DFT results

We ran r2SCAN on HSE06 geometries on the Ta_Hf-Sc_Hf associate in monoclinic HfO₂ in P2₁/c, no. 14 (charge -1, spin 1/2, about C1 symmetry, nucleus: Ta with 7 O at 2.01 to 2.24 Å, part of the defect and with the most spin) and found that its local spin population from Voronoi analysis is 0.642 electrons.
We ran LAK on r2SCAN geometries on a Zn atom (bonded to 4 O; 2.26 Å from the defect) at interstitial H (charge -1; as H on metal; nearest metals Zn at 1.8 Å, In at 1.9 Å, Zn at 2.3 Å, Zn at 2.9 Å and In at 3.5 Å) in amorphous In-Zn oxide (In:Zn = 2:1) (remark: such values missed their lab check; a learned potential made the glass; usually not the lowest form at this charge) and found that its ⁶⁷Zn C_Q is 26.7 MHz.
We ran r²SCAN on an In atom (bonded to 5 O; to 6 O without the defect; 3.78 Å from the defect) at an O vacancy holding one H (charge -1; as H on metal; the missing O was bonded to 1 In and 2 Zn; nearest metals Zn at 1.8 Å, In at 2.4 Å, Zn at 2.4 Å, In at 3.4 Å and Zn at 3.7 Å) in a-In-Zn-O (cation ratio In:Zn = 1:1) (remark: not checked against measurements; a learned potential made the glass; it may ionize in a larger cell; metals trap two of the electrons, and in HSE06 such forms are almost never as stable as charge +1; without the cell's charged background, about 0.2 eV higher per unit of positive charge; with the core hole its sign may differ) and found that its initial-state In 1s core-level shift (CLS) from the mean In binding energy in the defect-free film is 0.05 eV and its initial-state contribution to the In 1s binding energy shift, referenced to the same atom with no defect present is -0.15 eV.
When the ligand transfer F* + CH3COOH → CH3COO* + HF, which hands CH3COO to a top Si atom (originally bonded to 3 O and 1 F) on (101) surface of α-cristobalite SiO₂ with 4.9 F/nm² (simulation cell with a 1.63 nm² cross-section parallel to the surface) is calculated with transition-state theory on ωB97M-V//r2SCAN+rVV10 (remark: r2SCAN+rVV10 missed its lab check on barriers), the log10 of the reaction rate per free site (s⁻¹) from the gas at 1 Torr and 150 °C is -5.8, the log10 of the reaction rate per free site (s⁻¹) from the gas at 1 Torr and 250 °C is -4.7, the log10 of the reaction rate per free site (s⁻¹) from the gas at 1 Torr and 350 °C is -3.9, the log10 k_ads→TS (s⁻¹) at 150 °C, adsorbed state as reactant is 0.0, the log10 k_ads→TS (s⁻¹) at 250 °C, adsorbed state as reactant is 2.2 and the log10 k_ads→TS (s⁻¹) at 350 °C, adsorbed state as reactant is 3.7.
When a Pt_Zn center in ZnTe in F4̄3m, no. 216 is calculated with DD-RSH-CAM, the zero-phonon line for electron capture in charge state 0 is 1.64 eV, the E_rel (e⁻ capture at q = 0) is 0.22 eV, the mean phonon energy ħω for electron capture at q = 0 is 17 meV, the lower-bound estimate of the Huang–Rhys parameter S for electron trapping in charge state 0 is 12.9, the classical activation energy for non-radiative electron capture by a centre of charge 0 is 2.33 eV and the emission peak energy for radiative electron capture in charge state 0 is 1.43 eV.
When the reaction Mo((CH3)3CN)(N(CH3)2)2* → Mo((CH3)3CN)(N(CH3)2)* + N(CH3)2* on Si-terminated Mo5Si3(110) is calculated with r2SCAN+rVV10//rev-vdW-DF2 (remark: the same calculation in rev-vdW-DF2 missed its lab check; the barrier may be too low, as DFT didn't follow the whole path), the forward barrier Ea,fwd, referenced to the adsorbed reactant is 0.07 eV.
When a F_O center in GaInZnO₄ in R3m, no. 160 (ordered model, O site with 1 Ga and 3 Zn neighbors, q = +1, defect density 1e20 cm⁻³, without phonon-carrier scattering) is calculated with HSE06 (partly with r2SCAN force constants) + T-matrix and Boltzmann transport (remark: the same calculation in r2SCAN missed its lab check on dopants that give free carriers; the real, disordered material conducts heat much less well), the average phonon-defect relaxation rate 1/τ at 1.5 THz, mass mismatch only is 0.00086 ns⁻¹.
We ran HSE06 + one-dimensional multiphonon theory on a Va_N center in h-BN (total spin moment of 1 μB in the 0 charge state and 0 μB in the -1 charge state) (remark: such values missed their lab check badly, and real capture can be far faster) and found that its direct multiphonon electron capture cross-section at 300 K, charge state 0 is 9.5e-17 cm², its direct multiphonon electron capture cross-section at 150 K, charge state 0 is 1e-16 cm², its direct multiphonon electron capture cross-section at 450 K, charge state 0 is 1e-16 cm², its direct multiphonon electron capture coefficient at 300 K for the defect in charge state 0 is 1e-09 cm³/s and its local Arrhenius activation energy of the electron-capture cross-section σn at about 300 K, trap charge 0 before capture is 0.00 eV.
When a Ga atom (bonded to 4 O; 3.80 Å from the defect) at an O vacancy holding one H (charge -1; as H on metal; the missing O was bonded to 1 In, 1 Ga and 2 Zn; nearest metals Ga at 1.7 Å, Zn at 1.9 Å, Zn at 1.9 Å, In at 2.6 Å and Ga at 3.2 Å) in a-In–Ga–Zn–O with cation ratio In:Ga:Zn = 4:2:3 is calculated with r²SCAN (remark: not checked against measurements; a learned potential made the glass; metals trap two of the electrons, and in HSE06 such forms are almost never as stable as charge +1; without the cell's charged background, about 0.2 eV higher per unit of positive charge; with the core hole its sign may differ), the initial-state Ga 1s core-level shift (CLS) from the mean Ga binding energy in the defect-free film is -0.20 eV and the initial-state contribution to the Ga 1s binding energy shift, referenced to the same atom with no defect present is 0.16 eV.
We ran HSE on a Be_Al center in corundum (Al₂O₃) (charge +1, spin 1, about C1 symmetry, nucleus: O with 3 Al at 1.89 to 1.98 Å, with the most spin, mean of 2 alike) and found that its atomic p spin population ρp (PAW sphere) is 0.637 electrons.
When the aqueous cleavage of the Si-Si bond of SiHF-Si on an edge of a ten-atom cage cut from silicon and capped with H, as on a (100) face (a cluster model of silicon) by acid hydrolysis with H3O⁺ (explicit solvation by 3 further H2O, 1 mol/L etchant, second pathway other than the lowest identified, proceeding associatively) is calculated with PBE0-D3(BJ)/SMD//B3LYP-D4 (remark: this method missed its lab check; rough, as a constrained structure stands in for a saddle; probably too high, as the hydronium must stay beside the bond), the overall free-energy barrier ΔG‡ (25 °C, largest climb from the reactants or any earlier minimum) is 156.1 kJ mol⁻¹.
When wurtzite GaN with Sr on 4.17% of the cation sites and Ge on 4.17% of the cation sites (stress-free, one quasi-random Ga44Sr2Ge2N48 cell, uniform polarization reversal through the layered hexagonal structure) is calculated with r²SCAN (remark: the same calculation in r2SCAN+rVV10 missed its lab check; real films switch at far lower fields), the intrinsic Ec from the steepest slope of the path (forward) is 41.3 MV/cm and the homogeneous-switching coercive field from the path's steepest slope, backward is 41.5 MV/cm.
When the etch step *OH + *OH → *O + H2O(g) (H2O forming from OH and a neighbouring OH; once the site has reacted with 2 HF) on bare (110)-oriented rutile GeO₂ surface (computational cell spanning 1.07 nm² in the surface plane) is calculated with r2SCAN+rVV10 (remark: not checked against measurements; sensitive to the slab's thickness; the initial surface may have a lower form), the E_act is 2.20 eV and the energy barrier for the back reaction from the adsorbed product complex is 0.80 eV.
When SiCl4 adsorbed on Si-terminated CoSi2(111) precovered with 6.3 CH2CHCH2 per nm² (1.12 nm² cell) is calculated with rev-vdW-DF2 (remark: this method missed its lab check on clean surfaces; the surface itself rearranges; the search may have missed a lower arrangement of the layer), the binding energy to the surface (negative if bound) is -0.43 eV and the adsorption energy penalty vs. the clean surface (positive = weaker binding) is -0.03 eV.
We ran LAK on r2SCAN geometries on a Ga atom (bonded to 4 O; 3.42 Å from the defect) at an O vacancy holding two H (charge +2; as one H on metal and a hydroxyl; the missing O was bonded to 2 In and 2 Ga; nearest metals Ga at 1.8 Å, In at 2.4 Å, Ga at 2.4 Å, In at 2.4 Å and Ga at 3.4 Å) in amorphous In-Ga oxide (In:Ga = 3:1) (remark: such values missed their lab check; a learned potential made the glass) and found that its NQCC C_Q for Ga-71 is -10.2 MHz.
When an O vacancy (charge 0; 4.8 Å into the amorphous HfO2 from the SiO2/HfO2 interface nearest the channel's upper face; nearest its centre are Hf at 1.9 Å, Hf at 2.1 Å and O at 2.5 Å) in a stack of HfO2/SiO2 on Si(110) is calculated with PBEsol on HSE06 geometries (remark: atoms' shifts narrowly missed their lab check; one small model of the interface), the defect-induced O 1s BE shift without final-state effects (one atom 2.8 Å from the defect center, higher signed value of the 2 site types there) is 0.08 eV, the defect-induced ΔEB(O 1s) (initial state, one atom 3.0 Å from the defect center, lower of 2 distinct values there) is 0.01 eV, the defect-induced O 1s XPS binding energy shift in the initial-state approximation, averaged over the 2 atoms forming the higher-valued of 2 sets located 3.0 Å from the center of the defect is 0.15 eV, the mean initial-state O 1s core-electron binding energy shift (ΔCEBE) induced by the defect on 2 atoms lying 3.1 Å from its centre is -0.01 eV, the mean initial-state Hf 4f core-electron binding energy shift (ΔCEBE) induced by the defect on 2 atoms lying 3.3 Å from its centre is 0.01 eV and the defect-induced O 1s core-level binding-energy shift without final-state effects, for an individual atom 3.3 Å from the defect centre is 0.14 eV.